Formula & Symmetry & System & Method & Remark & Result \\
\hline
a single Ta adatom on Al(111) & - & - & DFT-PBEsol & the same calculation in r2SCAN+rVV10 missed its lab check on metal adatoms & adsorption energy from the free atom (negative if bound) -5.094 eV \\
CH$_{2}$CO* → CH$_{2}$C* + O* on Rh(111) & - & - & rev-vdW-DF2 & - & C-O distance in the transition state (breaking bond) 1.86 Å; magnitude of the transition state's imaginary frequency (rigid slab) 487 cm-1; net Bader charge on the adsorbate in the transition state -0.76 e; zero-point correction to the forward barrier -0.06 eV \\
gas-phase dissociation Sn(vinyl)4 → Sn(vinyl)3 + C2H3 & - & - & r2SCAN-D4//ωB97X-D3(BJ) & not checked against measurements & bond dissociation energy at 0 K 2.91 eV \\
α-cristobalite SiO2(101) with 4.9 Si-H per nm² & - & surface Si atom (bonded to H and 3 O; level with the surface's top heavy atom; one of 4 alike) & PBEsol ΔSCF on r2SCAN+rVV10 geometries & its lab check passed, but had no case like this & core-level Si 2p3/2 binding energy (from the vacuum level, calibrated to one measured line) 107.81 eV; core-level Si 2p3/2 binding-energy shift (relative to the substrate's own line) -0.32 eV \\
SiCl* + H* → HCl* + Si* step on the Si-terminated (110) facet of Mo$_{5}$Si$_{3}$ & - & - & r2SCAN+rVV10//rev-vdW-DF2 & not checked against measurements & reaction energy (each species adsorbed separately) 1.92 eV \\
Si(001)-(2×1):H with a single P atom directly beneath the reaction site & - & reaction Si2H6(g) + H* → SiH3* + SiH4(g) (exchange with a surface group; the molecule's Si atom gives one of its own H atoms to the leaving group, and takes the surface's) at a surface Si atom, 2.36 nm² cell & r2SCAN+rVV10 & - & length of the new Si-Si bond in the product 2.34 Å; length of the new Si-H bond in the product 1.49 Å \\
the reaction BN* → B* + N* on Al-terminated RuAl(100) & - & - & RPBE//rev-vdW-DF2 & not checked against measurements & reaction energy (each species adsorbed separately) 1.24 eV \\
bare NiAl(110) surface & - & surface Ni atom (bonded to 6 Al and 4 Ni, and to I of the adsorbate; 0.1 Å below the adsorbate-free surface's top heavy atom; one of 2 alike) beside intact adsorbed TiI4, coverage 1.08 per nm² & RPBE ΔSCF on r2SCAN+rVV10 geometries & its lab check passed, but had no case like this; at best metastable, as a reacted form is lower & core-level Ni 2p3/2 binding energy (from the Fermi level, calibrated to one measured line) 852.53 eV; core-level Ni 2p3/2 binding-energy shift (relative to the substrate's own line) -0.34 eV \\
gaseous Cu(N2) & - & name: (dinitrogen)copper & ωB97X-D3(BJ) & - & Hirshfeld charge on the Cu atom 0.00 e; Hirshfeld charge on the dinitrogen ligand 0.00 e; Hirshfeld spin population on the Cu atom 0.97; Hirshfeld spin population on the dinitrogen ligand 0.03 \\
bulk crystalline YF$_{3}$ & Pnma & etch reaction YF3(s) + HCl(g) → YF2Cl(g) + HF(g) & r2SCAN+rVV10 & - & overall reaction energy per atom removed 4.81 eV \\
the reaction CHOH* → COH* + H* on Ru(10-15) & - & - & rev-vdW-DF2 & - & C-H distance in the transition state (breaking bond) 1.42 Å; magnitude of the transition state's imaginary frequency (rigid slab) 498 cm-1; net Bader charge on the adsorbate in the transition state -0.32 e; zero-point correction to the forward barrier -0.11 eV \\
gas-phase reaction InCl2(NEtMe) → InCl2(NHMe) + C2H4 & - & - & transition-state theory on ωB97M-V & not checked against measurements & log10 of the high-pressure rate constant in s⁻¹ (200 °C) -17.8; log10 of the high-pressure rate constant in s⁻¹ (300 °C) -12.3; log10 of the high-pressure rate constant in s⁻¹ (400 °C) -8.4 \\
zinc-blende SiC & - & Sr$_{Si}$ defect, charge +2, 2 unpaired electrons, no free-carrier scattering, 1e20 defects/cm³ & r2SCAN + T-matrix and Boltzmann transport & this method missed its lab check on dopants that give free carriers; the defect's scattering is probably a little low; leaves out scattering by the defect's spin or reorientation & mean phonon-defect scattering rate (2 THz) 3.2 ns⁻¹; mean phonon-defect scattering rate (3 THz) 330 ns⁻¹; mean phonon-defect scattering rate (4 THz) 130 ns⁻¹; mean phonon-defect scattering rate (6 THz) 56 ns⁻¹; mean phonon-defect scattering rate (8 THz) 130 ns⁻¹; mean phonon-defect scattering rate (12 THz) 110 ns⁻¹ \\
AlCl3 adsorbed on a β-Si3N4(0001) surface terminated with 6.0 NH2 nm⁻² and 6.0 NH nm⁻² & - & coverage 0.67 per nm², intact & r2SCAN+rVV10 & - & shortest bond from adsorbate Al to surface N 1.92 Å; largest change in Al-Cl bond length on adsorption 0.070 Å \\
hydroxyl-terminated cubic bixbyite In$_{2}$O$_{3}$(111) carrying 3.4 bridging OH groups per nm², after 1.1 OH groups per nm² were each replaced by one Cl & - & reaction OH(surface) + HCl(g) → Cl(surface) + H2O(g), 1.78 nm² cell & rev-vdW-DF2//r2SCAN+rVV10 & not checked against measurements & mean reaction energy (from zero up to this coverage) -0.94 eV; mean reaction energy (from 0.6 per nm² up to this coverage) -0.93 eV \\
reaction Mo(N(CH3)2)2N* → Mo(N(CH3)2)N* + N(CH3)2* on Mo/N-terminated β-Mo2N(001) & - & - & RPBE//rev-vdW-DF2 & this method puts whole depositions too far uphill & reaction energy (each species adsorbed separately) 0.61 eV \\
hydroxylated (-111) surface of monoclinic ZrO$_{2}$, with 4.5 bridging OH groups per nm² & - & reaction HfCp(OMe)3 → Hf(C5H5)(OMe)2* + OMe* (with one of the surface's OH pulled off it and onto the Hf; HfCp(OMe)3 = (cyclopentadienyl)trimethoxohafnium), 1.33 nm² cell & ωB97M-V//r2SCAN+rVV10 & not checked against measurements; the product is barely a minimum & reaction energy (from the separated reactants to the adsorbed products) -2.54 eV \\
alpha-Al$_{2}$O$_{3}$ & - & (V$_{O}$–N$_{O}$) defect complex, charge +2, spin 1/2, about C1 symmetry, nucleus: Al with 4 O at 1.75 to 1.96 Å and 1 N at 1.86 Å, 1.86 Å from the atom with the most spin & r2SCAN on HSE06 geometries & the sign means little, as η is near 1 & quadrupole coupling eQVzz/h of ²⁷Al 7.44 MHz \\
gaseous GaCl3(NH3) & - & name: amminetrichlorogallium & ωB97M-V//ωB97X-D3(BJ) & - & change in the cation's energy on relaxing from the neutral's geometry -0.84 eV; change in the anion's energy on relaxing from the neutral's geometry (the anion is in loosely held pieces) -0.76 eV \\
unsupported (101) nanosheet comprising 5 cationic layers of orthorhombic Pbcn-Hf$_{0.5}$Zr$_{0.5}$O$_{2}$ & - & indexed on a 4.9 × 5.7 × 5.2 Å cell, Hf and Zr in alternate planes, bare & r2SCAN+rVV10 & not checked against measurements; it may have no barrier to the lower form; only metastable & mean bond length of O bound to 2 cations (at the face with the lower vacuum level) 2.01 Å; mean Bader charge of O bound to 2 cations (at the face with the lower vacuum level) -1.25 e; mean bond length of O bound to 3 cations (at the face with the lower vacuum level) 2.16 Å; mean Bader charge of O bound to 3 cations (at the face with the lower vacuum level) -1.35 e \\
reaction Co(CO)3(NO)(g) + 2 SiH3CH3(g) → CoSi2(s) + HCN(g) + 4 CO(g) + 11/2 H2(g) & - & - & ωB97M(2) with measured sublimation enthalpies and rev-vdW-DF2's formation energy of the solid & the same calculation in ωB97M-V missed its lab check & reaction enthalpy at 298 K 3.07 eV \\
a-GaZnO (Ga:Zn = 5:1) & - & O atom (neighbours Ga at 1.82 Å (which has 4 O), Ga at 1.87 Å (4 O), Zn at 1.93 Å (4 O); 3.18 Å from the defect) at an O vacancy holding two H (charge 0; as two H on metals; the missing O was bonded to 3 Ga; nearest metals Ga at 1.6 Å, Ga at 2.0 Å, Ga at 2.1 Å, Ga at 3.5 Å and Ga at 3.5 Å) & r2SCAN ΔSCF & not checked against measurements; a learned potential made the glass & core-level O 1s binding-energy shift (relative to its element's mean in the defect-free film) 0.57 eV \\
adsorbate-free AlN(11-20) & - & reaction Mg (adatom) + Al (top layer) → Mg (top layer) + Al (adatom) (incorporation of an adatom), 1.07 nm² cell & r2SCAN+rVV10 & - & Bader charge of the Mg atom (as an adatom) 0.73 e; Bader charge of the Mg atom (in the top layer) 1.70 e \\
interstitial H near the interface of orthorhombic Hf0.5Zr0.5O2(100) on amorphous SiO2 & - & 2.7 Å into the amorphous SiO2 from interface 2, bonded to 1 O at charge +1, bonded to 1 Si + 1 Zr at charge -1 & DFT-HSE06 & one site in one model; one charge is only metastable; this method missed its lab check; includes rebonding & mass-weighted displacement ΔQ between the charge states (+1/0) 8.8 amu^½ Å \\
wet-etch step in which aqueous OH⁻ breaks the Si-Sn bond of the SiGeSn cluster model SiH$_{2}$(OH)-SnH$_{3}$ & - & 3 further explicit waters, etchant at 1 mol/L, associative path & r2SCAN-D4/SMD//B3LYP-D4 & this method missed its lab check; the change with temperature is unreliable & log10 of the Eyring rate per bond in s⁻¹ (80 °C, 1 mol/L of etchant) 4.3 \\
isolated neutral Na–Ti atom pair & - & lowest electronic state found & scalar-relativistic r2SCAN & - & highest occupied orbital energy (1.5 Å apart) -3.31 eV; highest occupied orbital energy (1.6 Å apart) -3.35 eV; highest occupied orbital energy (1.8 Å apart) -3.34 eV; highest occupied orbital energy (2 Å apart) -3.22 eV; highest occupied orbital energy (2.2 Å apart) -3.02 eV; highest occupied orbital energy (2.4 Å apart) -2.84 eV \\
amorphous hydrogenated silicon nitride (SiN:H) with 20 atomic percent hydrogen (simulation cell Si$_{44}$N$_{62}$H$_{26}$) & - & one NO molecule, at one cell's lowest site, centred 2.05 Å from the nearest atom of the undisturbed glass, closest contact N to H 2.15 Å, at rest & r2SCAN+rVV10 & the glass is a bond-switching model; the search can miss sites where the gas takes an electron or reacts & Bader charge of the molecule -0.16 e; share of the free molecule's spin that stays on it 0.96; bond length in the molecule 1.178 Å; largest displacement of an atom of the glass 0.45 Å; strain energy of the glass 0.11 eV \\
2H-AlN & - & V$_{Al}$ defect, charge -2, spin 1/2, about Cs symmetry, nucleus: N with 3 Al at 1.79 to 1.80 Å, 3.48 Å from the atom with the most spin, mean of 2 alike & r2SCAN on HSE06 geometries & in a test radical the isotropic part was over 25% off the all-electron value & isotropic ¹⁴N hyperfine coupling a 4.00 MHz; axial ¹⁴N hyperfine coupling b (A∥ = a + 2b) 2.62 MHz \\
Mg on In's site with added H near the interface of amorphous Al2O3 on amorphous In3GaZn2O8 & - & 2.4 Å into the amorphous In3GaZn2O8 from interface 1 & DFT-r2SCAN & one site in one model; shallow levels aren't counted & stable charge with the Fermi level at the VBM of amorphous In3GaZn2O8 2 e; stable charge with the Fermi level at the CBM of amorphous In3GaZn2O8 0.00 e \\
gas-phase reaction AuMe3(C2H4) → AuMe3 + C2H4 & - & - & CCSD(T)//PBE0-D3(BJ) & - & bond dissociation enthalpy at 298 K 74.8 kJ/mol \\
interstitial N at the coincidence interface of tetragonal MoSi2(110) with Si-terminated 3C-SiC(111) & - & one solute atom per 0.71 nm², matched at 4:9 surface cells, rotated by 0.1°, SiC strained by -2% and -2.3% & DFT-r2SCAN & this method missed its lab check; an idealized interface, with no sites tried inside the SiC & Rice-Wang change in the work of separation per solute atom (negative if embrittling) (solute on the MoSi2 fracture surface) 0.31 eV; change in the work of separation per area (solute on the MoSi2 fracture surface) 0.07 J/m² \\
Si$_{28}$B$_{6}$P$_{4}$O$_{75}$ model of BPSG with three B and two P for every 14 Si & - & one H2 molecule, at one cell's lowest site, centred 3.06 Å from the nearest atom of the undisturbed glass, closest contact H to O 2.73 Å & rev-vdW-DF2 on r2SCAN+rVV10 geometries & not checked against measurements; the glass is a bond-switching model & solution energy (from the free gas, negative if bound) -0.16 eV \\